First-principles data

(011̄2)-oriented CaCu₂F₉ surface (space group P321), CuF₂ termination above F / DFT (r2SCAN) (remark: The electron affinity lies outside the usual range, so it may be wrong) / site-projected magnetic moment of the outermost Cu atoms: 0.00 Bohr magnetons
FeIn(AsO4)2 (space group I-4m2), (100) surface, ending in 2 O over FeInAs2O4 / r2SCAN+U / site-projected magnetic moment of the outermost Fe atoms: 4.03 Bohr magnetons
(101)-oriented CeAu₄Cd₂ surface (space group I4/mmm), half a plane of Ce termination above Cd / DFT (r2SCAN) / site-projected magnetic moment of the outermost Ce atoms: 1.08 Bohr magnetons
PrMn2Si2 (space group I4/mmm), (103) surface, ending in Mn over Si / DFT (r2SCAN) (remark: 4f moments left out) / site-projected magnetic moment of the outermost Mn atoms: 3.85 Bohr magnetons
(101̄1)-oriented rhombohedral vanadium(III) oxide surface, O termination above V, O and V / DFT (r2SCAN) / site-projected magnetic moment of the outermost V atoms: 0.48 Bohr magnetons
(001)-oriented ZrFeSi surface (space group Pnma), Zr termination above Si / DFT (r2SCAN) / site-projected magnetic moment of the outermost Fe atoms: 2.67 Bohr magnetons
BaMn2O(PO4)2 (space group C2), (10-1) surface, ending in O over O and O / r2SCAN+U / site-projected magnetic moment of the outermost Mn atoms: 3.33 Bohr magnetons
BaMnB2O5 (space group P21/c), (001) surface, ending in Mn over O / r2SCAN+U / site-projected magnetic moment of the outermost Mn atoms: 3.81 Bohr magnetons
(101)-oriented LiUN₂ surface (space group I4₁/amd), Li termination above N / DFT (r2SCAN) / site-projected magnetic moment of the outermost U atoms: 0.91 Bohr magnetons
(001)-oriented Ca₂FeN₂ surface (space group C2/m), Fe termination above N / DFT (r2SCAN) / site-projected magnetic moment of the outermost Fe atoms: 2.70 Bohr magnetons
(110)-oriented Ba₂LuIrO₆ surface (space group Fm3̄m), 2 O termination above Ba₂LuIrO₂ / DFT (r2SCAN) / site-projected magnetic moment of the outermost Ir atoms: 0.89 Bohr magnetons
(101)-oriented SrMnSbF surface (space group P4/nmm), Sb termination above MnF / DFT (r2SCAN) / site-projected magnetic moment of the outermost Mn atoms: 4.16 Bohr magnetons
(100)-oriented TiCoPtZn surface (space group F4̄3m), half a plane of TiZn termination above CoPt / DFT (r2SCAN) / site-projected magnetic moment of the outermost Co atoms: 1.76 Bohr magnetons
(001)-oriented NbCoAs surface (space group Pnma), Co termination above As / DFT (r2SCAN) / site-projected magnetic moment of the outermost Co atoms: 1.66 Bohr magnetons
(001)-oriented GdCuAs₂ surface (space group P4/nmm), half a plane of As termination above Gd / DFT (r2SCAN) / site-projected magnetic moment of the outermost Gd atoms: 7.03 Bohr magnetons
K2MnF6 (space group P63mc), (11-20) surface, ending in 2 F over K2MnF2 / r2SCAN+U / site-projected magnetic moment of the outermost Mn atoms: 2.46 Bohr magnetons
Bi₂CoO₃(SO₄) (space group Pbcm), (121) surface, O termination above Co (out of CoO), O (out of CoO) and BiO / r2SCAN+U+rVV10 / site-projected magnetic moment of the outermost Co atoms: 2.47 Bohr magnetons
(001)-oriented SrCo₂(PO₄)₂ surface (space group P1̄), O termination above Co / r2SCAN+U / site-projected magnetic moment of the outermost Co atoms: 2.45 Bohr magnetons
wolframite-type MnMoO4 (space group P2/c), (001) surface, ending in O over O / r2SCAN+U / site-projected magnetic moment of the outermost Mn atoms: 4.03 Bohr magnetons
(010)-oriented La₂ZnIrO₆ surface (space group P2₁/c), 2 O termination above La / DFT (r2SCAN) / site-projected magnetic moment of the outermost Ir atoms: 0.43 Bohr magnetons
CuSb2F12 (space group P-1), (010) surface, ending in half a plane of Cu over 6 F / r2SCAN+rVV10 / site-projected magnetic moment of the outermost Cu atoms: 0.78 Bohr magnetons
(001)-oriented PuSn₂ surface (space group I4₁/amd), Sn termination above Pu / DFT (r2SCAN) / site-projected magnetic moment of the outermost Pu atoms: 5.23 Bohr magnetons
(110)-oriented NiAlCr₄S₈ surface (space group F4̄3m), S (out of CrS₂) termination above CrS (out of CrS₂), NiAlCr₂S₄ and CrS₂ / DFT (r2SCAN) / site-projected magnetic moment of the outermost Cr atoms: 2.67 Bohr magnetons / site-projected magnetic moment of the outermost Ni atoms: 0.80 Bohr magnetons
(111)-oriented double perovskite Ba₂NiOsO₆ surface, half a plane of Ni termination above BaO₃ / DFT (r2SCAN) / site-projected magnetic moment of the outermost Ni atoms: 1.41 Bohr magnetons / site-projected magnetic moment of the outermost Os atoms: 0.72 Bohr magnetons
(100)-oriented C₁₀H₁₈Cu₂N₄O₁₀ surface (space group P1̄), H (out of CuH₂C) termination above H (out of HO₂), N (out of NH), H (out of NH), 2 O (out of HO₂), CuHC (out of CuH₂C) and H / r2SCAN+rVV10 / site-projected magnetic moment of the outermost Cu atoms: 0.64 Bohr magnetons
(001)-oriented T′-neodymium cuprate surface, half a plane of CuO₂ termination above Nd / DFT (r2SCAN) (remark: 4f moments left out) / site-projected magnetic moment of the outermost Cu atoms: 0.43 Bohr magnetons
(110)-oriented Co₂AlSi surface (space group Fm3̄m), Co₂AlSi termination above Co₂AlSi / DFT (r2SCAN) / site-projected magnetic moment of the outermost Co atoms: 0.81 Bohr magnetons
Sc2In (space group P63/mmc), (10-10) surface, ending in ScIn over 2 Sc / DFT (r2SCAN) / site-projected magnetic moment of the outermost Sc atoms: 0.03 Bohr magnetons
(100)-oriented trirutile iron(II) tantalate surface, 2 O termination above O / r2SCAN+U / site-projected magnetic moment of the outermost Fe atoms: 3.25 Bohr magnetons
Ba2Mn2OSe2F2 (space group I4/mmm), (101) surface, ending in half a plane of MnO over Ba / DFT (r2SCAN) / site-projected magnetic moment of the outermost Mn atoms: 3.97 Bohr magnetons
C15 YFe2 (space group Fd-3m), (110) surface, ending in half a plane of Fe over YFe / DFT (r2SCAN) / site-projected magnetic moment of the outermost Fe atoms: 2.84 Bohr magnetons / site-projected magnetic moment of the outermost Y atoms: 0.42 Bohr magnetons
Ba2NiF6 (space group I4/mmm), (101) surface, ending in half a plane of F over Ba / r2SCAN+U / site-projected magnetic moment of the outermost Ni atoms: 1.70 Bohr magnetons